gaseous NiF(acac)⁺, doublet, cation of: (acetylacetonato)fluoronickel; ωB97X-D3(BJ) (remark: a ground state's spin is unsure); q_Hirshfeld(Ni): 0.59 e; q_Hirshfeld(F): -0.28 e; stockholder (Hirshfeld) charge of the coordinated acetylacetonate: 0.69 e; Hirshfeld spin density on Ni: 1.69; Hirshfeld spin density on F: 0.18; Hirshfeld spin population on the acetylacetonato ligand: -0.87
gaseous NiF(acac), name: (acetylacetonato)fluoronickel; ωB97X-D3(BJ); q_Hirshfeld(Ni): 0.48 e; q_Hirshfeld(F): -0.35 e; stockholder (Hirshfeld) charge of the coordinated acetylacetonate: -0.13 e; Hirshfeld spin density on Ni: 1.70; Hirshfeld spin density on F: 0.13; Hirshfeld spin population on the acetylacetonato ligand: 0.17
gaseous NiBr2⁺, doublet, rearranged, cation of: nickel dibromide; ωB97X-D3(BJ) (remark: a ground state's spin is unsure); q_Hirshfeld(Ni): 0.67 e; Hirshfeld (stockholder) charge of each Br atom: 0.16 e; Hirshfeld spin density on Ni: 1.52; Hirshfeld atomic spin population of each Br: -0.26
gaseous Ni(CO)3(PMe3), name: tricarbonyl(trimethylphosphine)nickel; ωB97X-D3(BJ); q_Hirshfeld(Ni): -0.13 e; Hirshfeld fragment charge of each CO ligand: -0.04 e; Hirshfeld charge on the trimethylphosphine ligand: 0.25 e
gaseous NiFCl, name: chlorofluoronickel; ωB97X-D3(BJ); q_Hirshfeld(Ni): 0.49 e; q_Hirshfeld(F): -0.29 e; q_Hirshfeld(Cl): -0.20 e; Hirshfeld spin density on Ni: 1.67; Hirshfeld spin density on F: 0.16; Hirshfeld spin density on Cl: 0.18
gaseous NiHCl, name: chlorohydridonickel; ωB97X-D3(BJ); q_Hirshfeld(Ni): 0.42 e; q_Hirshfeld(H): -0.12 e; q_Hirshfeld(Cl): -0.29 e; Hirshfeld spin density on Ni: 1.82; Hirshfeld spin density on H: 0.07; Hirshfeld spin density on Cl: 0.10
gaseous Ni(MeCp)2⁻, doublet, anion of: bis(methylcyclopentadienyl)nickel; ωB97X-D3(BJ); q_Hirshfeld(Ni): 0.14 e; least positive Hirshfeld charge on one methylcyclopentadienyl ligand: -0.57 e; most positive Hirshfeld charge on one methylcyclopentadienyl ligand: -0.56 e; Hirshfeld spin density on Ni: 0.88; Hirshfeld spin population on each methylcyclopentadienyl ligand: 0.06
gaseous NiHI, name: hydridoiodonickel; ωB97X-D3(BJ); q_Hirshfeld(Ni): 0.34 e; q_Hirshfeld(H): -0.12 e; q_Hirshfeld(I): -0.23 e; Hirshfeld spin density on Ni: 1.78; Hirshfeld spin density on H: 0.09; Hirshfeld spin density on I: 0.13
gaseous Ni(CO)(PF3), name: carbonyl(trifluorophosphine)nickel; ωB97X-D3(BJ); q_Hirshfeld(Ni): -0.03 e; Hirshfeld charge on the CO ligand: -0.01 e; net Hirshfeld charge of the PF3 fragment: 0.05 e
gaseous NiOCl⁺, singlet, rearranged, cation of: chlorooxonickel; ωB97X-D3(BJ) (remark: lacks the spin-orbit correction); q_Hirshfeld(Ni): 0.70 e; q_Hirshfeld(O): -0.07 e; q_Hirshfeld(Cl): 0.37 e
gaseous Ni(CO)3(PH3), name: tricarbonyl(phosphine)nickel; ωB97X-D3(BJ); q_Hirshfeld(Ni): -0.11 e; Hirshfeld fragment charge of each CO ligand: -0.02 e; Hirshfeld fragment charge q(phosphine): 0.18 e
gaseous NiCl2(NCMe)⁻, doublet, in loosely held pieces, anion of: (acetonitrile)dichloronickel; ωB97X-D3(BJ); q_Hirshfeld(Ni): -0.05 e; Hirshfeld (stockholder) charge of each Cl atom: -0.43 e; Hirshfeld spin density on Ni: 0.94; Hirshfeld atomic spin population of each Cl: 0.03
gaseous NiCl2(OH2)⁻, doublet, in loosely held pieces, anion of: aquadichloronickel; ωB97X-D3(BJ); q_Hirshfeld(Ni): -0.06 e; Hirshfeld (stockholder) charge of each Cl atom: -0.43 e; Hirshfeld spin density on Ni: 0.94; Hirshfeld atomic spin population of each Cl: 0.03
gaseous NiHCl⁻, doublet, anion of: chlorohydridonickel; ωB97X-D3(BJ); q_Hirshfeld(Ni): -0.24 e; q_Hirshfeld(H): -0.24 e; q_Hirshfeld(Cl): -0.51 e; Hirshfeld spin density on Ni: 1.01; Hirshfeld spin density on H: -0.01; Hirshfeld spin density on Cl: 0.00
gaseous NiCl(NH2), name: amidochloronickel; ωB97X-D3(BJ); q_Hirshfeld(Ni): 0.42 e; q_Hirshfeld(Cl): -0.32 e; Hirshfeld partial charge on the amido ligand: -0.10 e; Hirshfeld spin density on Ni: 1.62; Hirshfeld spin density on Cl: 0.07; Hirshfeld ρ_spin(NH2): 0.32
gaseous Ni(CO)(PF3)⁺, doublet, cation of: carbonyl(trifluorophosphine)nickel; ωB97X-D3(BJ); q_Hirshfeld(Ni): 0.35 e; Hirshfeld charge on the CO ligand: 0.27 e; net Hirshfeld charge of the PF3 fragment: 0.38 e; Hirshfeld spin density on Ni: 0.98; Hirshfeld spin density on the CO ligand: 0.01; Hirshfeld spin population on the trifluorophosphine ligand: 0.01
gaseous Ni(CO)(N2), name: carbonyl(dinitrogen)nickel; ωB97X-D3(BJ); q_Hirshfeld(Ni): -0.06 e; Hirshfeld charge on the CO ligand: -0.03 e; Hirshfeld charge on the dinitrogen ligand: 0.08 e
gaseous Ni(CO)2(NCMe)⁺, doublet, cation of: (acetonitrile)dicarbonylnickel; ωB97X-D3(BJ); q_Hirshfeld(Ni): 0.28 e; lowest net charge of one carbonyl ligand from Hirshfeld population analysis: 0.19 e; highest net charge on an individual carbonyl ligand from Hirshfeld population analysis: 0.20 e; Hirshfeld charge on the acetonitrile ligand: 0.33 e; Hirshfeld spin density on Ni: 0.92; lowest CO ligand spin population (Hirshfeld): 0.02